| compound | space group | system | method | remark | result |
|---|---|---|---|---|---|
| tantalum heminitride | No. 162 | F at a vacancy trap on the N sublattice, the lowest of the inequivalent N sites | PBEsol on rescaled r2SCAN geometries | not checked against measurements; includes the vacancy's move to another kind of site | log₁₀ cv for 50% F trapping at 100 °C (cv in vacancies per host atom) -11.3; log₁₀ cv for 50% F trapping at 400 °C (cv in vacancies per host atom) -6.5; log₁₀ cv for 50% F trapping at 800 °C (cv in vacancies per host atom) -4.3 |
| (001)-oriented silicon (2×1 surface, bare apart from the active site) | - | band of the bend of SiH bonded to Ge and two Si (the lower in wavenumber of 2 such; one mode per cell) at the reacting site before the step H* + Cl* → HCl(g) (at the two atoms of one dimer (Si-H and Ge-Cl)), 2.4 nm² cell | r2SCAN+rVV10 | not checked against measurements; this method's intensities are noisy on Si and Ge, and weak ones by twofold or more | infrared intensity per cell for polarization perpendicular to the surface 0.1 km/mol |
| dissociation of adsorbed MoO2Br into adsorbed MoOBr and O on Mo/N-terminated β-Mo2N(001) | - | - | r2SCAN+rVV10//rev-vdW-DF2 | the same calculation in rev-vdW-DF2 missed its lab check | activation energy (Ea) relative to the adsorbed reactant state 1.09 eV |
| gaseous [VMe4]2 | - | - | PBE0-D3(BJ) | a ground state's spin is unsure | total dipole moment 0.03 D; HOMO energy, E_HOMO -6.38 eV; calculated frontier orbital energy gap 4.23 eV; vibrational zero-point energy 721.4 kJ/mol; absolute entropy at 298 K (standard state) 671 J/(mol K); harmonic vibrational frequency of the most intense IR band 595 cm-1 |
| SiO2 | P3121 | α-quartz structure, in tension along [10-11], other stresses relaxed | DFT (r2SCAN) | the indices depend on the axes' setting, which may be turned 180° about c from the usual one | elastic strain energy per atom under a tensile strain of 27.5% 384.4 meV/atom; elastic strain energy per atom under a tensile strain of 30% 464.0 meV/atom; elastic strain energy per atom under a tensile strain of 32.5% 546.3 meV/atom; elastic strain energy per atom under a tensile strain of 35% 629.3 meV/atom; elastic strain energy per atom under a tensile strain of 37.5% 709.2 meV/atom |
| amorphous indium gallium zinc oxide with an atomic ratio of In:Ga:Zn = 3:1:1 | - | In atom (with a share of the trapped electrons; neighbours O at 2.15 and 2.18 Å; nearest metal Zn at 2.85 Å; 1.23 Å from the defect) at an O vacancy (charge 0; the missing O was bonded to 1 In and 3 Zn; nearest metals In at 1.2 Å, Zn at 2.0 Å, Zn at 2.4 Å, Zn at 2.8 Å and Zn at 3.3 Å) | DFT (r2SCAN) | such values missed their lab check, which had only other elements; a learned potential made the glass; the sign means little, as η is near 1 | QCC C_Q for In-115 443 MHz; electric field gradient asymmetry parameter 0.94 |
| N on O's site in amorphous In-Ga oxide (In:Ga = 3:1) | - | at an O site originally bonded to Ga at 1.97 Å, In at 2.12 Å, In at 2.19 Å, In at 2.32 Å | hybrid DFT (HSE06) | a learned potential made the glass; not checked against measurements, and a related check on crystals missed; a single hole may be bound too weakly; one site in one model | (+/0) charge transition level below the CBM 0.35 eV; (0/-) charge transition level below the CBM 0.28 eV; (+/0) charge transition level above the VBM 2.01 eV; (0/-) charge transition level above the VBM 2.09 eV |
| the gas-phase dissociation AsO2⁺ → AsO + O⁺ | - | - | ωB97M-V//ωB97X-D3(BJ) | not checked against measurements | dissociation energy D_0 6.82 eV |
| TiN(100) (clean surface) | - | inhibitor layer of 1,2,4-triazole (bound by triazole → C2H2N3* + ½ H2), 1.78 nm² cell | r2SCAN+rVV10 | this method missed its lab check on layers' densities and losses | reaction energy per newly adsorbed molecule as the surface density rises from 3.9 to 4.5 molecules/nm² -1.95 eV; reaction energy per newly adsorbed molecule as the surface density rises from 4.5 to 5 molecules/nm² -1.56 eV; reaction energy per newly adsorbed molecule as the surface density rises from 5 to 5.6 molecules/nm² -1.43 eV; reaction energy per newly adsorbed molecule as the surface density rises from 5.6 to 6.2 molecules/nm² 0.89 eV |
| aqueous [Ni(C4H4O5)(H2O)5] | - | octahedral, triplet, ligand bound by 1 carboxyl O, protonated at alcohol O; ligand, in any protonation state: L-malate | ωB97M-V/SMD//B3LYP-D4 with no outer waters | - | partial charge on Ni from IAO population analysis 1.39 e; intrinsic atomic orbital charge on the L-malate ligand -1.60 e; IAO charge per coordinated H2O (avg.) 0.04 e; charge of the most positive hydrogen atom in the intrinsic atomic orbital basis 0.433 e; Ni atomic spin density 1.78 |
| Ga2O3 in the amorphous phase | - | O atom (neighbours Ga at 1.90 Å (which has 5 O), Ga at 1.91 Å (5 O), Ga at 1.92 Å (4 O), Ga at 2.35 Å (6 O); 2.89 Å from the defect) at an O vacancy (charge +1; the missing O was bonded to 3 Ga; nearest metals Ga at 1.7 Å, Ga at 1.9 Å, Ga at 2.0 Å, Ga at 3.1 Å and Ga at 3.4 Å) | LAK on r2SCAN geometries | not checked against measurements; a learned potential made the glass; this form is never the stable one in HSE06 | ¹⁷O isotropic hfcc -44.1 MHz; principal value of A(¹⁷O) with the smallest magnitude -34.2 MHz; intermediate-magnitude principal component of the oxygen-17 hyperfine interaction -34.3 MHz; ¹⁷O hyperfine coupling Azz (largest-magnitude principal value) -63.7 MHz |
| Mn substituting for Ru at the Σ5 (310)[001] symmetric tilt grain boundary in CsCl-type RuAl | - | most stable site, one solute atom per 0.84 nm² | DFT (r2SCAN) | - | solute-to-nearest-Al distance for the Mn solute 2.47 angstrom; solute-to-nearest-Ru distance for the Mn solute 2.51 angstrom; Bader partial charge of the Mn impurity atom 0.46 e; Hirshfeld-projected local moment on the Mn impurity atom 3.75 μB; Voronoi atomic volume of segregated Mn 16.0 Å^3 |
| gas-phase oxidative addition Rh(acac)(cod) + HI → RhH(acac)(cod)I | - | acac: acetylacetonate, cod: 1,5-cyclooctadiene | ωB97M-V//ωB97X-D3(BJ) | - | Eckart κ(T) for the highest transition state at T = 100 °C 1; Eckart κ(T) for the highest transition state at T = 200 °C 1; Eckart κ(T) for the highest transition state at T = 300 °C 1; Eckart κ(T) for the highest transition state at T = 400 °C 1 |
| first intermediate in the aqueous cleavage of the Si-As bond of Si(OH)3-AsH2 (a cluster model of arsenic-doped silicon) by water | - | 3 further explicit waters, in pure water, associative path; at this point: adduct | B3LYP-D4/C-PCM | - | interatomic distance r(Si-As) for the bond to the departing group 2.384 angstrom |
| fluorinated m-HfO2(-111) with 18.3 F/nm² | - | ligand transfer F* + AlCl3 → Cl* + AlFCl2, which hands Cl to a top Hf atom (originally bonded to 5 F and 3 O), 1.31 nm² cell | RPBE//r2SCAN+rVV10 | not checked against measurements; other bonds change too; the starting site has a lower form; the surface is metastable, as it has a lower form | energy change of reaction, separated reactants to products after desorption 0.31 eV |
| interstitial H near the interface of amorphous ZrO2 on amorphous Al2O3 | - | 0.6 Å into the amorphous Al2O3 from interface 1, bonded to 1 O at charge +1, bonded to 2 Zr at charge -1 | TASK | one site in one model; shallow levels aren't counted | lowest-formation-energy charge state with the Fermi level at the valence band edge of amorphous ZrO2 1 e; q(EF = E_CBM), a-ZrO2 -1 e |
| amorphous oxide of In and Zn in the atomic ratio 5:1 | - | O atom (neighbours Zn at 2.02 Å (which has 4 O), In at 2.21 Å (6 O), In at 2.22 Å (6 O), In at 2.22 Å (6 O); 2.7 Å from the defect) at an O vacancy holding two H (charge +1; as two H on metals; the missing O was bonded to 3 In; nearest metals In at 2.1 Å, In at 2.1 Å, In at 2.2 Å, Zn at 3.3 Å and Zn at 3.4 Å) | HSE06 on r2SCAN geometries | a learned potential made the glass; the structure isn't a minimum in HSE06; this form is never the stable one in HSE06 | ¹⁷O isotropic hfcc -22.6 MHz; principal value of A(¹⁷O) with the smallest magnitude -8.3 MHz; intermediate-magnitude principal component of the oxygen-17 hyperfine interaction -8.7 MHz; ¹⁷O hyperfine coupling Azz (largest-magnitude principal value) -50.8 MHz |
| α-gallium mononitride | - | defect pair of a substitutional Fe impurity at the Ga site and interstitial H (Fe(Ga)–H(i)), charge +1, spin 5/2, about C3v symmetry, nucleus: N with 1 Fe at 1.91 Å and 3 Ga at 1.95 to 1.99 Å, 1.91 Å from the atom with the most spin, mean of 3 alike | hybrid DFT (HSE06) | - | atomic p spin population ρp (PAW sphere) 0.125 electrons |
| Sc/1H-WS2 free-standing monolayer with a four-S vacancy cluster made of two adjacent empty columns (one Sc atom) | - | - | rev-vdW-DF2 on r2SCAN+rVV10 geometries | the same calculation in r2SCAN+rVV10 missed its lab check | binding energy at the most stable site, relative to the free atom (positive = bound) 4.83 eV; relative energy of the permeation transition state (reference: isolated atom) -1.62 eV; energy change from an adatom on the pristine sheet to the most stable site -3.02 eV; energy relative to an adatom on the pristine sheet at the transition state for passing through 0.20 eV |
| SiH3(NEt2) adsorbed on bare cubic TaN(100), distorted | - | coverage 0.65 per nm², intact | r2SCAN+rVV10 | the thin slab distorts; the surface is metastable, as it has a lower form; at best metastable, as a reacted form is lower in r2SCAN+rVV10 | surface deformation energy 0.54 eV; distortion energy of the adsorbate, E_dist,ads 2.58 eV; interaction energy between the distorted adsorbate and distorted surface -5.46 eV; non-local van der Waals contribution to the adsorption energy -0.68 eV |
| amorphous GeO2 | - | reaction Ge-O + H2 → Ge-H + H-O of one molecule with one Ge-O bond, at one 1.75 Å bond picked as typical, with the attacked Ge bonded to 4 O, and the leaving O to 2 Ge at an angle of 132° to the bond | r2SCAN on r2SCAN+rVV10 geometries | the same calculation in r2SCAN+rVV10 missed its lab check on reaction energies; a learned potential made the glass; reducing the cations instead may be far more favourable | overall reaction energy from the free gas molecule and guest-free glass to the product (negative if downhill) 0.51 eV |
| Si44N62H26 supercell representing amorphous SiN:H with 20 at% H | - | one He atom, at one cell's bottleneck, in a ring of 6 Si and 6 N atoms, centred 1.3 Å from the nearest atom of the undisturbed glass, closest contact He to H 1.67 Å | r2SCAN+rVV10 | the glass is a bond-switching model | hopping distance for the barrier crossing 3.6 angstrom; maximum net host-atom displacement Δr_max for the jump 0.2 angstrom; energy barrier for that single jump from its higher-energy side at coarser settings 0.53 eV; saddle-point energy of that single hop relative to its lower-energy endpoint (lower-precision settings) 1.13 eV |
| fluorinated bixbyite In2O3(111) at 3.4 bridging F per square nanometre, following replacement of 0.6 O per square nanometre by 2 F apiece | - | removal of one surface atom as InF3(g), 1.78 nm² cell | HSE06//r2SCAN+rVV10 | not checked against measurements; an upper bound | ΔE_removal at the most favorable site found, with any ligands drawn from the surface 6.31 eV |
| reaction Ta((CH3)3CN)(N(CH3)2)3(g) + 6 Al(C2H5)3(g) → Al3Ta(s) + 3 Al(N(CH3)2)(C2H5)2(g) + (CH3)3CNH2(g) + 12 C2H4(g) + 5 H2(g) | - | - | ωB97M(2) with measured sublimation enthalpies and rev-vdW-DF2's formation energy of the solid | the same calculation in ωB97M-V missed its lab check | enthalpy change of the reaction at 298 K 8.45 eV |